Computed values

Crystal; Space group; Case; Method; Remark; Formation energy [eV]
Hf2TiCN2; P-3m1; neutral Hf vacancy, 24-atom cell, from the pure elements; PET-MAD-S 1.6 (machine-learned potential); -; 5.3
Au2Nb5; #139; neutral Au monovacancy (VAu), 35-atom supercell, Nb-rich conditions; r2SCAN; -; 1.2
YLaAsSb; #160; neutral Sb monovacancy (VSb), 28-atom cell, chemical potentials of the pure elements; r2SCAN; -; 3.2
ordered Ta0.5Nb0.5Mo3; #123; neutral Nb-on-Mo antisite defect (NbMo) (site 3 of 3), 32-atom cell, chemical potentials of the pure elements; PBEsol; -; 0.1
Sc5As4Se; #87; neutral Sc monovacancy (VSc) (next to 5 As and 1 Se), 30-atom cell, chemical potentials of the pure elements; PBEsol; -; 4.3
AgPdZr4; #123; neutral Pd-on-Zr antisite defect (PdZr) (13-fold site), 24-atom cell, chemical potentials of the pure elements; r2SCAN; -; 0.6
Mg4Ca3; #176; neutral Ca self-interstitial (Ca_i), 28-atom supercell, Mg-rich conditions; r2SCAN+D3(BJ)-ATM; -; 1.2
Ga3MgCa4; #123; neutral Ga monovacancy (VGa) (site 3 of 3), 32-atom cell, chemical potentials of the pure elements; HSE06; doubtful: it includes the strain energy of another functional's geometry; 0.9
Bi6AgPt; #148; neutral Pt-on-Ag antisite defect (PtAg), 32-atom cell, chemical potentials of the pure elements; r2SCAN; -; -1.2
YScZn6; P4/mmm; neutral Zn vacancy (next to 2 Sc, 4 Y and 8 Zn), 32-atom cell, from the pure elements; r2SCAN; -; 1.8
Al4CuNiCo2; #123; neutral Al monovacancy (VAl), 32-atom cell, chemical potentials of the pure elements; SevenNet-l3i5 (machine-learned potential); -; 2.3
Mg2AlBiO6; R3; neutral Mg vacancy (site 2 of 2), 40-atom cell, from the pure elements; mBEEF; doubtful: it includes the strain energy of another functional's geometry; 9.1
BaMnO3; R3m; neutral Mn vacancy (site 3 of 3), 30-atom cell, from the pure elements; r2SCAN; -; 8.4
AgPt6Hf; #123; neutral Pt-on-Ag antisite defect (PtAg), 32-atom cell, chemical potentials of the pure elements; r2SCAN; -; 0.1
GaRh2Hf; #123; neutral Hf monovacancy (VHf), 32-atom cell, chemical potentials of the pure elements; HSE06; doubtful: it includes the strain energy of another functional's geometry; 1.8
V2Nb3CN4; #156; neutral Nb-on-vanadium antisite defect (Nb_V) (next to 3 C and 3 N), 40-atom cell, chemical potentials of the pure elements; PET-MAD-S 1.6 (machine-learned potential); -; -0.1
HfPdZn4; P4/mmm; neutral Pd-on-Zn antisite (8-fold site), 24-atom cell, from the pure elements; r2SCAN; -; -0.4
Ba6PtAu2Zn; R3; neutral Au vacancy (next to 6 Ba and 1 Pt), 30-atom cell, from the pure elements; HSE06; doubtful: it includes the strain energy of another functional's geometry; 1.2
Pt5PdGe2Si; Cm; neutral Pt vacancy (site 2 of 3), 27-atom cell, from the pure elements; r2SCAN; -; 0.8
Al2In2NP3; #25; neutral N-on-P antisite defect (NP) (site 1 of 2), 32-atom cell, chemical potentials of the pure elements; r2SCAN+rVV10; -; 0.0
Al3In2P2As3; #44; neutral Al-on-P antisite defect (AlP) (next to 4 Al), 30-atom cell, chemical potentials of the pure elements; MS-PBEl; doubtful: it includes the strain energy of another functional's geometry; 4.0
MoTa3; #225; neutral Mo-on-Ta antisite defect (MoTa) (next to 4 Mo and 4 Ta), 32-atom supercell, Ta-rich conditions; LDA; doubtful: it includes the strain energy of another functional's geometry; 0.2
Zn4Cu2AuNi; #166; neutral Au monovacancy (VAu), 32-atom cell, chemical potentials of the pure elements; SevenNet-0 (machine-learned potential); -; 0.7
GaCu2AgS4; #31; neutral Ga monovacancy (VGa), 32-atom cell, chemical potentials of the pure elements; HSE06; doubtful: it includes the strain energy of another functional's geometry; 3.8